compound  space group  theory  remark  total magnetic moment per atom [μB/atom]
samarium gallium garnet (Sm<sub>3</sub>Ga<sub>5</sub>O<sub>12</sub>)  No. 230  HSE06  4f moments left out  0.00